Computed values

According to GGA-PBEsol, YGa2 (P6/mmm) has a DOS within ~0.4 eV of EF of 0.413 states/eV per atom.

At the GGA-PBE level, cadmium incorporated on the silver sublattice (Cd_{Ag}) (site 3 of 4) in monoclinic silver aluminum telluride (AgAlTe₂) (No. 6) (12.5% Cd) shows a DOS within ~0.4 eV of EF of 0.467 states/eV per atom.

At the r²SCAN level, selenium incorporated on the carbon sublattice (Se_{C}) in trigonal TiHf₂CN₂ (No. 156) (1 in 4) shows a DOS within ~0.4 eV of EF of 0.289 states/eV per atom.

According to GGA-PBE, a neutral aluminum vacancy defect (Vac_{Al}) in AlMoB MAB phase (30-atom cell) has a DOS within ~0.4 eV of EF of 0.254 states/eV per atom.

According to GGA-PBEsol, As substituting for Se (next to 2 Nb and 1 W) in a sheet of NbWS2Se2 (under +1.6% of biaxial strain in its plane, 8.33% As) has a DOS within ~0.4 eV of EF of 0.459 states/eV per atom.

At the GGA-PBEsol level, monoclinic MoWReO₉ (No. 10) shows a DOS within ~0.4 eV of EF of 0.130 states/eV per atom.

At the GGA-PBE level, a neutral aluminum antisite on the molybdenum site (Al_{Mo}) (site 1 of 2) in tetragonal Al₂Fe₃Mo₃C₂ (No. 115) (30-atom cell) shows a DOS within ~0.4 eV of EF of 0.777 states/eV per atom, a DOS spin polarization near EF of -27.67 %, a net magnetic moment of the simulation cell (spin only) of 14.9 μ_B and a largest local spin magnetic moment μ_spin of 1.765 μ_B.

At the LAK level, indium incorporated on the silicon sublattice (In_{Si}) (next to 3 C) in rhombohedral GeSi₂C₂ (No. 160) (25% In) shows a DOS within ~0.4 eV of EF of 0.124 states/eV per atom.

At the SCAN level, platinum incorporated on the cobalt sublattice (Pt_{Co}) in rhombohedral NiCoSi₄ (No. 166) (1 in 4) shows a DOS within ~0.4 eV of EF of 0.186 states/eV per atom.

According to GGA-PBEsol, cadmium at a substitutional site (Cd_{In}) in hcp indium (2.78% Cd) has a DOS within ~0.4 eV of EF of 0.476 states/eV per atom.

According to WC, indium incorporated on the silicon sublattice (In_{Si}) (next to 5 Ge, 1 Mo and 4 W) in tetragonal W₃MoGe₄Si₄ (No. 107) (25% In) has a DOS within ~0.4 eV of EF of 0.269 states/eV per atom.

According to GGA-PBE, a neutral niobium antisite on the titanium site (Nb_{Ti}) in orthorhombic NbTaTiC₃ (No. 44) (30-atom cell) has a DOS within ~0.4 eV of EF of 0.312 states/eV per atom.

According to WC, In substituting for Si (next to 1 Hf, 2 Si, 4 Ti and 2 Zr) in HfZrTi2Si4 (P-1) (1 in 16) has a DOS within ~0.4 eV of EF of 0.399 states/eV per atom.

At the GGA-PBE level, trigonal W₃Nb₂C₂N₃ (No. 156) shows a DOS within ~0.4 eV of EF of 0.287 states/eV per atom.

At the GGA-PBE level, aluminum incorporated on the silicon sublattice (Al_{Si}) (next to 3 Nb, 9 Si and 2 Ta) in orthorhombic NbTa₂Si₆ (No. 21) (16.7% Al) shows a DOS within ~0.4 eV of EF of 0.261 states/eV per atom.

At the GGA-PBE level, niobium incorporated on the titanium sublattice (Nb_{Ti}) in orthorhombic ordered TiSi₀.₅Ge₀.₅ (No. 65) (25% Nb) shows a DOS within ~0.4 eV of EF of 0.610 states/eV per atom.

At the r²SCAN level, lead incorporated on the indium sublattice (Pb_{In}) (next to 6 Te) in trigonal GaIn₂Te₂Se (No. 156) (25% Pb) shows a DOS within ~0.4 eV of EF of 0.304 states/eV per atom.

According to WC, hexagonal YLa (No. 187) has a DOS within ~0.4 eV of EF of 1.669 states/eV per atom.

At the GGA-PBE level, hafnium incorporated on the titanium sublattice (Hf_{Ti}) (10-fold site) in monoclinic TiZrGe₂Si₂ (No. 3) (25% Hf) shows a DOS within ~0.4 eV of EF of 0.352 states/eV per atom.

At the r²SCAN level, I substituting for Te (site 2 of 6) in InSb3Te6 (R3m) (1 in 24) (remark: doubtful) shows a DOS within ~0.4 eV of EF of 0.175 states/eV per atom.

At the GGA-PBEsol level, manganese incorporated on the titanium sublattice (Mn_{Ti}) (next to 5 N) in hexagonal NbTiCN (No. 187) (11.1% Mn) shows a DOS within ~0.4 eV of EF of 0.456 states/eV per atom, a DOS spin polarization near EF of -7.62 %, a net magnetic moment of the simulation cell (spin only) of 3.049 μ_B and a largest local spin magnetic moment μ_spin of 2.779 μ_B.

At the optB88-vdW level, hafnium incorporated on the protactinium sublattice (Hf_{Pa}) in hexagonal Pt₃Pa (No. 194) (1 in 6) shows a DOS within ~0.4 eV of EF of 0.535 states/eV per atom.

According to GGA-PBE, an isolated sheet of Sn₂TaS₅Se has a DOS within ~0.4 eV of EF of 0.207 states/eV per atom.

At the GGA-PBE level, a (11-20)-oriented NiAs-type aluminum arsenide surface (No. 194) (5.6 Å film) shows a DOS within ~0.4 eV of EF of 0.377 states/eV per atom.